| formula | symmetry | case | method | remark | result |
|---|---|---|---|---|---|
| Ni-substituted Σ5 (310)[001] STGB (Ru site) of CsCl-type RuAl | - | areal solute density 3.55 atoms/nm² | LAK + Landauer transport | the same calculation in r2SCAN missed its lab check on pure metals' clean boundaries; the solute hardly binds there; the solute's site lies off the boundary plane; may not be converged | specific resistance added to the clean boundary's 0.080 fΩ m²; specific resistance 2.65 fΩ m²; mean electron reflection probability 77.5 %; Landauer conductance per area 0.2927 ×10¹⁵ S/m² |
| hydroxylated (101) face of α-cristobalite SiO<sub>2</sub> with 4.9 OH nm⁻² present as single silanols | - | gain peak (mostly the O-H stretch of hydrogen-bonded OH bonded to Mo and Si) in the infrared difference spectrum (after less before, reacting groups only, field normal to the surface, 20 cm-1 line width) of the step Mo(CO)6 → Mo(CO)5* + CO, 1.6 nm² per periodic cell | r2SCAN+rVV10 | not checked against measurements; the product may have lower forms | infrared intensity gained (per cell, as that of one line of the same height) 1.6 km/mol |
| CH<sub>3</sub>C(C)CH/Ni(111) | - | - | rev-vdW-DF2 | this method missed its lab check | formation energy (against CH4(g) and H2(g)) 3.92 eV |
| InGaZnO<sub>4</sub> in the amorphous phase | - | In atom (neighbours O at 2.04, 2.04, 2.14, 2.15 and 2.31 Å; nearest metal Ga at 2.84 Å; 2.7 Å from the defect) at interstitial H (charge +1; as a hydroxyl; nearest metals Ga at 2.4 Å, Ga at 2.6 Å, In at 2.7 Å, In at 2.8 Å and In at 2.8 Å) | HSE06 ΔSCF on r2SCAN geometries | not checked against measurements; a learned potential made the glass; without the cell's charged background, about 0.2 eV higher per unit of positive charge | core-level In 3d binding-energy shift (relative to its element's mean in the defect-free film) 0.68 eV |
| self-trapped holes (a peroxide at charge +2) in amorphous In-Ga-Zn oxide (In:Ga:Zn = 2:1:2) | - | - | DFT-HSE06 | a learned potential made the glass; not checked against measurements, and a related check on crystals missed | standard deviation over sites at the top of the valence band of the transition level (+2/0) 0.27 eV; standard deviation over sites at the top of the valence band of the transition level above valence band (+2/0) 0.29 eV |
| the gas-phase dissociative ionization e⁻ + ZrCl3(OAc) → ZrCl3 + OAc⁺ (rearranged) + 2 e⁻ | - | - | ωB97M-V//ωB97X-D3(BJ) | not checked against measurements | thermochemical threshold energy at 0 K 12.97 eV |
| isolated system of one neutral neon atom and one neutral nickel atom | - | lowest-energy state found, with respect to the isolated atoms | scalar-relativistic MP2 | not checked against measurements | interaction energy (0.15 Å apart) 9542.8 eV; interaction energy (0.2 Å apart) 5417.2 eV; interaction energy (0.25 Å apart) 3403.0 eV; interaction energy (0.3 Å apart) 2301.7 eV; interaction energy (0.35 Å apart) 1554.3 eV; interaction energy (0.4 Å apart) 1063.3 eV |
| single Cu atom inserted into an organosilicate glass network (SiCOH) with a 2:3 ratio of methyl groups to Si atoms | - | net charge 0, mean of per-cell minimum-energy sites | PBEsol on r2SCAN geometries | not checked against measurements; the glass is a bond-switching model | solution energy (against bulk Cu) 3.60 eV; solution energy (against a free Cu atom) -0.48 eV |
| hydroxylated monoclinic ZrO2(-111), with 4.5 bridging OH per nm² | - | reaction MoCl5 → MoCl4* + Cl* at a full inhibitor layer of butanethiol (bound by BuSH + OH* → C4H9S* + H2O; 3.0 per nm²), less one molecule per cell,, 1.33 nm² cell, gas at 10 Pa | transition-state theory on optB88-vdW//r2SCAN+rVV10 | not checked against measurements; from a constrained structure, not a true saddle; the product can fall back, so it assumes a further step that takes 1 s; the true top may be higher; with estimated vibrations | log10 of the net rate per site in s⁻¹, ignoring competing reactions (250 °C) -2.7; log10 of the net rate per site in s⁻¹, ignoring competing reactions (400 °C) -2.1; log10 of the net rate per site in s⁻¹, ignoring competing reactions (550 °C) -2.2 |
| tantalum heminitride | P-31m | bound O–vacancy pair, with the vacancy on the N site,, lowest-energy V_N site, O neighbors: 6 Ta, incl. E<sub>f</sub>(V_N), μ_O from O<sub>2</sub>(g), μ_N from pure N | r2SCAN+rVV10 on rescaled r2SCAN geometries | not checked against measurements | solution energy (without zero-point energy) -0.29 eV; solution energy (with zero-point energy from r2SCAN) -0.26 eV |
| c-[C(CHC)CH(O)CCHCHCH]* + O* → c-[C(CHC)CCHCHCCH(O)]* + OH* on Ru(10-15) | - | - | rev-vdW-DF2 | this method missed its lab check | activation barrier from the separately adsorbed reactants 1.75 eV |
| gas-phase reaction SnCl2 → SnCl + Cl | - | - | a collision-limit estimate on PBE0-D3(BJ) | not checked against measurements; spin-orbit coupling is treated only roughly | log10 of an upper bound on the high-pressure rate constant in s⁻¹ (200 °C) -26.1; log10 of an upper bound on the high-pressure rate constant in s⁻¹ (300 °C) -18.8; log10 of an upper bound on the high-pressure rate constant in s⁻¹ (400 °C) -13.7 |
| second transition state in the aqueous cleavage of the Si-N bond of SiCl(OH)2-NHSiH3 (a cluster model of nitride with leftover Cl) by HF with H3O⁺ | - | 3 further explicit waters, etchant at 1 mol/L, its parts already together, associative path; at this point: Si-N breaks | B3LYP-D4/C-PCM | - | Si-N distance (bond to the leaving group) 2.523 Å; magnitude of the imaginary frequency 58 cm-1 |
| aqueous Ge-H hydrolysis of the SiGe model cluster GeH(SiH<sub>3</sub>)<sub>2</sub>-H by H2O | - | direct pathway with no adduct intermediate, in pure water, 3 extra water molecules treated explicitly | ωB97M-V/C-PCM//B3LYP-D4 | this method missed its lab check; ωB97M-V's barriers for Ge and SiGe are far above those from measured etch rates | Gibbs energy barrier at 25 °C (largest rise from the reactants or any minimum reached first) 200.5 kJ/mol; log10 of the Eyring rate per bond in s⁻¹ (25 °C, in pure water) -22.3 |
| clean (110) surface of molybdenum | - | butylamine adsorbed, in-plane cell area 1.12 nm² | r2SCAN+rVV10 | - | shortest distance from the molecule's N to the surface's Mo 2.30 Å; net Bader charge of the adsorbed molecule -0.02 e |
| 2×1-reconstructed Si(100) with both atoms of each dimer terminated by one H apiece | - | reaction PH2(tBu) → PH2* + tBu* (opening one of the surface's Si-Si bonds; PH2(tBu) = (tert-butyl)phosphine), in-plane cell area 1.18 nm² | optB88-vdW//r2SCAN+rVV10 | r2SCAN+rVV10 missed its lab check on barriers | activation barrier (from the adsorbed state) 2.07 eV; transition-state energy (relative to the separated reactants) 1.62 eV |
| 4H-carborundum | - | Ti-C pair (Ti<sub>Si</sub>–C<sub>i</sub>), 4H polytype, charge 0, Cs symmetry, local vibrational mode: the 2nd highest of 3, an asymmetric Si-C-Ti stretch | PBEsol at r2SCAN's lattice | may lie within the host's longitudinal optical band | harmonic wavenumber 965 cm-1 |
| non-crystalline In-Zn oxide of metal composition In:Zn = 5:1 | - | O atom (bonded to 4 In; 3.50 Å from the defect) at interstitial H (charge -1; as H on metal; nearest metals In at 1.9 Å, In at 2.0 Å, In at 2.2 Å, In at 3.2 Å and Zn at 3.3 Å) | DFT-r2SCAN | not checked against measurements; a learned potential made the glass; usually not the lowest form at this charge; without the cell's charged background, about 0.2 eV higher per unit of positive charge; with the core hole its sign may differ | initial-state O 1s binding-energy shift (relative to its element's mean in the defect-free film) 0.14 eV; initial-state O 1s binding-energy shift (relative to the same atom without the defect) -0.11 eV |
| solution-phase reaction H<sub>3</sub>PO<sub>4</sub> + SiCl(OH)<sub>2</sub>(NHSiH<sub>3</sub>) → SiH<sub>3</sub>(NH<sub>2</sub>) + SiCl(OH)<sub>2</sub>(OP(O)(OH)<sub>2</sub>) with water as the solvent | - | undissociated species, c = 1 mol/L, pure H2O as implicit solvent only | ωB97M-V/C-PCM//B3LYP-D4 | checked against only a few measurements | Gibbs energy of reaction at 25 °C -22.8 kJ/mol |
| theta-copper dialuminide | I4/mcm | Al-site Li (Li<sub>Al</sub>) | RPBE | not checked against measurements | lowest principal value of the elastic dipole (positive if it expands the crystal) -1.1 eV; middle principal value of the elastic dipole (positive if it expands the crystal) -0.2 eV; highest principal value of the elastic dipole (positive if it expands the crystal) 1.4 eV |
| interstitial H in amorphous In-Ga-Zn-O with an In:Ga:Zn atomic ratio of 1:1:4 | - | avg. over sites | DFT-HSE06 | a learned potential made the glass; probably too shallow; leaves out levels buried in the valence band, so may be too shallow | filled Kohn-Sham level of H relative to the conduction band minimum (charge -1) -1.98 eV |
| aqueous conversion of [NbO(HPO4)(OH)2(H2O)]⁻ (distorted octahedral, singlet, ligand bound by 2 phosphoryl O, protonated at phosphoryl O) to [NbO(H2PO4)(OH)3(H2O)]⁻ (octahedral, singlet, ligand bound by 1 phosphoryl O, protonated at phosphoryl O ×2) | - | balanced by liquid water; ligand, in any protonation state: phosphate | PBE0-D3(BJ)/SMD//B3LYP-D4 with no outer waters | not checked against measurements | standard Gibbs energy change at 25 °C 19.8 kJ/mol |
| β-Si<sub>3</sub>N<sub>4</sub>(0001) (OH: 6.0 nm⁻², NH: 6.0 nm⁻²) | - | etch step (*N)2(*NH)SiF + HF(g) + HF(g) → (*N)2SiF2···*NH2 + HF(g) (HF adding across the Si-N back bond (to *NH), with a second HF as the proton's relay), A<sub>cell</sub> = 1.50 nm² | RPBE//r2SCAN+rVV10 | not checked against measurements; the surface is metastable, as it has a lower form | co-adsorption energy of both molecules before reaction (negative if bound) -0.51 eV; reaction energy (from the separated reactants to the separated products) 0.81 eV; reaction energy (from the separated reactants to the adsorbed products, before desorption) 0.45 eV; desorption energy of the gaseous product 0.36 eV |
| wz-Zn<sub>0.67</sub>Mg<sub>0.33</sub>O with Al and compensating vacancies on 12.5% and 6.25% of the cation lattice sites, respectively | - | zero stress, one Zn<sub>23</sub>Mg<sub>16</sub>Al<sub>6</sub>O<sub>48</sub> special quasirandom structure (SQS), single-domain | DFT-HSE06 | the same calculation in r2SCAN+rVV10 missed its lab check | piezoelectric constant d33 16.1 pm/V; piezoelectric constant d31 -6.6 pm/V; piezoelectric constant d15 -8.2 pm/V; piezoelectric constant d33,f of a clamped film (along c) 9.10 pm/V |